Computed values

CsNbO3 in P-1, triclinic was studied in r2SCAN meta-GGA, where its crystallographic density D_x equals 4.82 g/cm3, its energy above the convex hull of competing phases equals 15 meV atom⁻¹ and its cohesive energy per atom equals 5.85 eV/atom. Within DFT (PBE), Cs2O in Pa-3, cubic is found to have a crystallographic density D_x of 4.74 g/cm3, an energy above the convex hull of competing phases of 93 meV atom⁻¹ and a cohesive energy per atom of 2.40 eV/atom. Experimentally, Cs2O (R-3m) has a cohesive energy of 2.47 eV per atom (atomization enthalpy at 298 K, from measured heats, thermochemical cycle). Experimentally, Cs2O (hexagonal, R-3m) has a density of 4.65 g/cm³ (298 K). Cu3Mn3O8 in R-3m, rhombohedral was studied in r2SCAN meta-GGA, where its crystallographic density D_x equals 5.69 g/cm3, its cohesive energy per atom equals 4.66 eV/atom and its D(E_F) equals 0.41 per eV per atom. Within DFT (PBE), LiYGa in P-62m is found to have a crystallographic density D_x of 4.27 g/cm3, an energy above the convex hull of competing phases of 21 meV atom⁻¹, a cohesive energy per atom of 3.23 eV/atom and a D(E_F) of 0.87 per eV per atom. Within r2SCAN meta-GGA, Pb2CuFeO4 in C2/c, monoclinic is found to have a crystallographic density D_x of 8.51 g/cm3, an energy above the convex hull of competing phases of 51 meV atom⁻¹ and a cohesive energy per atom of 4.39 eV/atom. Within DFT (PBE), inverse spinel MgIn2S4 in Imma, orthorhombic is found to have a crystallographic density D_x of 3.97 g/cm3, an energy above the convex hull of competing phases of 7 meV atom⁻¹ and a cohesive energy per atom of 3.45 eV/atom. When MgIn2S4 (spinel, Fd-3m) is measured, the density is 4.132 g/cm³ (X-ray density). LaMnO3 in C2/c, monoclinic was studied in r2SCAN+U+rVV10, where its crystallographic density D_x equals 6.71 g/cm3 and its D(E_F) equals 0.05 per eV per atom. Experimentally, LaMnO3 (Pnma) has a density of 6600 kg/m³ (298 K, from lattice constants). NpNi2 in Fd-3m was studied in r2SCAN meta-GGA, where its crystallographic density D_x equals 13.18 g/cm3, its energy above the convex hull of competing phases equals -42 meV atom⁻¹, its cohesive energy per atom equals 4.86 eV/atom and its D(E_F) equals 0.49 per eV per atom.